Computed values

antiferrodistortive SrTiO3, Pd-for-Ti substitution, charge -2, spin 1, about Ci symmetry, nucleus: O with 1 Ti at 1.80 Å, 1 Pd at 2.12 Å and 4 Sr at 2.64 to 2.89 Å, 2.12 Å from the atom with the most spin, mean of 6 alike by HSE06 hybrid DFT (remark: some of the distortion may be the host's own) -> ¹⁷O isotropic hyperfine coupling constant -43.7 MHz, anisotropic ¹⁷O hyperfine coupling constant b (A∥ = a + 2b) -6.39 MHz, ¹⁷O nuclear quadrupole coupling e²Qq/h -1.82 MHz, nuclear quadrupole coupling asymmetry η 0.13, spin-up minus spin-down electron count in the atom's Voronoi cell 0.076 electrons, s-orbital spin population in the atom's PAW sphere 0.010 electrons
monoclinic HfO2 (P21/c), Sc on Hf's site next to interstitial Cu, charge -1, spin 1/2, about C1 symmetry, nucleus: O with 4 Hf at 2.12 to 2.30 Å, 2.9 Å from the atom with the most spin by r2SCAN on HSE06 geometries (remark: this charge is never the stable one; in a test radical the isotropic part was over 25% off the all-electron value) -> ¹⁷O isotropic hyperfine coupling constant -18.5 MHz, anisotropic ¹⁷O hyperfine coupling constant b (A∥ = a + 2b) -7.41 MHz
MgO (Fm-3m), Li on Mg's site next to Sc on Mg's site, charge +1, spin 1/2, about Cs symmetry, nucleus: O with 5 Mg at 2.14 to 2.21 Å and 1 Li at 2.32 Å, with the most spin by HSE06 hybrid DFT (remark: HSE06, which gave the structure, may spread the hole too far) -> ¹⁷O isotropic hyperfine coupling constant -37.2 MHz, anisotropic ¹⁷O hyperfine coupling constant b (A∥ = a + 2b) -100 MHz, ¹⁷O nuclear quadrupole coupling e²Qq/h -13.0 MHz, nuclear quadrupole coupling asymmetry η 0.01, spin-up minus spin-down electron count in the atom's Voronoi cell 0.658 electrons, s-orbital spin population in the atom's PAW sphere 0.010 electrons
alpha-quartz GeO2 (P3121), Al on Ge's site next to a vacancy of O, charge 0, spin 1/2, about C1 symmetry, nucleus: O with 2 Ge at 1.74 to 1.76 Å, 1.76 Å from the atom with the most spin by PBEsol on HSE06 geometries -> ¹⁷O isotropic hyperfine coupling constant -76.0 MHz, anisotropic ¹⁷O hyperfine coupling constant b (A∥ = a + 2b) -12.6 MHz, ¹⁷O nuclear quadrupole coupling e²Qq/h -7.54 MHz, spin-up minus spin-down electron count in the atom's Voronoi cell 0.082 electrons
α-Al2O3, Li-for-Al substitution, charge -1, spin 1/2, about C1 symmetry, nucleus: O with 3 Al at 1.79 to 1.90 Å and 1 Li at 1.90 Å, 2.95 Å from the atom with the most spin by PBEsol on HSE06 geometries -> ¹⁷O isotropic hyperfine coupling constant -2.55 MHz, anisotropic ¹⁷O hyperfine coupling constant b (A∥ = a + 2b) -7.42 MHz, ¹⁷O nuclear quadrupole coupling e²Qq/h 2.57 MHz, spin-up minus spin-down electron count in the atom's Voronoi cell 0.045 electrons
bixbyite In2O3 (Ia-3), Ga on In's site next to interstitial O, charge +1, spin 1/2, on the In site with 6 O at a mean 2.19 Å, about C1 symmetry, nucleus: O with 1 O at 1.32 Å and 2 In at 2.23 Å, 1.32 Å from the atom with the most spin by DD-PBE0 on HSE06 geometries -> ¹⁷O isotropic hyperfine coupling constant -32.0 MHz, anisotropic ¹⁷O hyperfine coupling constant b (A∥ = a + 2b) -65.5 MHz, ¹⁷O nuclear quadrupole coupling e²Qq/h -14.4 MHz, spin-up minus spin-down electron count in the atom's Voronoi cell 0.362 electrons
hafnon (HfSiO4), complex of a B-for-Si substitution and a vacant O site, charge +2, spin 1/2, about Cs symmetry, nucleus: O with 1 B at 1.41 Å and 1 Hf at 2.25 Å, with the most spin by PBEsol on HSE06 geometries -> ¹⁷O isotropic hyperfine coupling constant -22.4 MHz, anisotropic ¹⁷O hyperfine coupling constant b (A∥ = a + 2b) -74.0 MHz, ¹⁷O nuclear quadrupole coupling e²Qq/h -3.81 MHz, spin-up minus spin-down electron count in the atom's Voronoi cell 0.477 electrons
monoclinic ZrO2, Ag-for-Zr substitution, charge +2, spin 1/2, about C1 symmetry, nucleus: O with 3 Zr at 2.07 to 2.13 Å, 2.67 Å from the atom with the most spin by DD-PBE0 on HSE06 geometries (remark: a lower, rearranged state exists) -> ¹⁷O isotropic hyperfine coupling constant -8.32 MHz, anisotropic ¹⁷O hyperfine coupling constant b (A∥ = a + 2b) -12.1 MHz, spin-up minus spin-down electron count in the atom's Voronoi cell 0.071 electrons
α-quartz SiO2 (P3221), Hf on Si's site next to S on O's site, charge +1, spin 1/2, about C1 symmetry, nucleus: O with 2 Si at 1.62 Å, 3.25 Å from the atom with the most spin by r2SCAN on HSE06 geometries (remark: in a test radical the isotropic part was over 25% off the all-electron value) -> ¹⁷O isotropic hyperfine coupling constant -9.05 MHz, anisotropic ¹⁷O hyperfine coupling constant b (A∥ = a + 2b) -2.66 MHz
hexagonal La2O3 (P-3m1), Sr on La's site next to interstitial H, charge -1, spin 1/2, about Cs symmetry, nucleus: O with 3 La at 2.32 to 2.34 Å, 1 H at 2.47 Å and 1 Sr at 2.58 Å, 2.47 Å from the atom with the most spin by DD-PBE0 on HSE06 geometries (remark: this charge is never the stable one) -> ¹⁷O isotropic hyperfine coupling constant -11.7 MHz, anisotropic ¹⁷O hyperfine coupling constant b (A∥ = a + 2b) -10.2 MHz, ¹⁷O nuclear quadrupole coupling e²Qq/h -0.75 MHz, spin-up minus spin-down electron count in the atom's Voronoi cell 0.057 electrons
beta-Si3N4, complex of a Hf-for-Si substitution and an O-for-N substitution, charge 0, spin 1/2, on the N site with 3 Si at a mean 1.73 Å, about Cs symmetry, nucleus: O with 2 Si at 1.70 Å and 1 Hf at 2.08 Å, part of the defect, 2.08 Å from the atom with the most spin by PBEsol on HSE06 geometries (remark: this charge is never the stable one) -> ¹⁷O isotropic hyperfine coupling constant 2.13 MHz, anisotropic ¹⁷O hyperfine coupling constant b (A∥ = a + 2b) -2.21 MHz, ¹⁷O nuclear quadrupole coupling e²Qq/h -4.72 MHz, spin-up minus spin-down electron count in the atom's Voronoi cell 0.034 electrons
sinoite (Si2N2O), complex of an Al-for-Si substitution and a B-for-Si substitution, charge 0, spin 1, about C1 symmetry, nucleus: O with 1 B at 1.44 Å and 1 Si at 1.63 Å, 2.42 Å from the atom with the most spin by PBEsol on HSE06 geometries -> ¹⁷O isotropic hyperfine coupling constant -10.7 MHz, anisotropic ¹⁷O hyperfine coupling constant b (A∥ = a + 2b) 3.98 MHz, ¹⁷O nuclear quadrupole coupling e²Qq/h -5.90 MHz, spin-up minus spin-down electron count in the atom's Voronoi cell 0.097 electrons
beta-Ga2O3 (C2/m), Tc on Ga's site, charge +3, spin 1/2, on the Ga site with 4 O at a mean 1.84 Å, about Cs symmetry, nucleus: O with 1 Tc at 1.73 Å and 2 Ga at 2.19 to 2.20 Å, 1.73 Å from the atom with the most spin by PBEsol on HSE06 geometries -> ¹⁷O isotropic hyperfine coupling constant -4.56 MHz, anisotropic ¹⁷O hyperfine coupling constant b (A∥ = a + 2b) -14.5 MHz, ¹⁷O nuclear quadrupole coupling e²Qq/h 3.83 MHz, spin-up minus spin-down electron count in the atom's Voronoi cell 0.080 electrons
rutile (TiO2), Tc-for-Ti substitution, charge -2, spin 3/2, about Cs symmetry, nucleus: O with 2 Ti at 1.87 to 2.01 Å and 1 Tc at 1.97 Å, 1.97 Å from the atom with the most spin by HSE06 hybrid DFT (remark: this charge is never the stable one) -> ¹⁷O isotropic hyperfine coupling constant 4.63 MHz, anisotropic ¹⁷O hyperfine coupling constant b (A∥ = a + 2b) 0.56 MHz, ¹⁷O nuclear quadrupole coupling e²Qq/h -2.16 MHz, nuclear quadrupole coupling asymmetry η 0.70, spin-up minus spin-down electron count in the atom's Voronoi cell 0.082 electrons, s-orbital spin population in the atom's PAW sphere -0.002 electrons
cubic Y2O3 (Ia-3), Co on Y's site, charge +2, spin 3, on the Y site with 6 O at a mean 2.28 Å, about C1 symmetry, nucleus: O with 3 Y at 2.25 to 2.35 Å, 2.85 Å from the atom with the most spin by HSE06 hybrid DFT (remark: a lower, rearranged state exists) -> ¹⁷O isotropic hyperfine coupling constant -6.63 MHz, anisotropic ¹⁷O hyperfine coupling constant b (A∥ = a + 2b) -20.5 MHz, ¹⁷O nuclear quadrupole coupling e²Qq/h -14.6 MHz, nuclear quadrupole coupling asymmetry η 0.06, spin-up minus spin-down electron count in the atom's Voronoi cell 0.816 electrons, s-orbital spin population in the atom's PAW sphere 0.011 electrons
HfZrO4 (Pc), Ta on Hf's site, polar orthorhombic phase, Hf and Zr in alternate (001) planes, charge -2, spin 1/2, about C1 symmetry, nucleus: O with 1 Ta at 2.14 Å, 2 Zr at 2.19 to 2.23 Å and 1 Hf at 2.24 Å, 2.14 Å from the atom with the most spin by DD-PBE0 on HSE06 geometries (remark: this charge is never the stable one) -> ¹⁷O isotropic hyperfine coupling constant 1.02 MHz, anisotropic ¹⁷O hyperfine coupling constant b (A∥ = a + 2b) -3.02 MHz, ¹⁷O nuclear quadrupole coupling e²Qq/h 1.74 MHz, spin-up minus spin-down electron count in the atom's Voronoi cell 0.029 electrons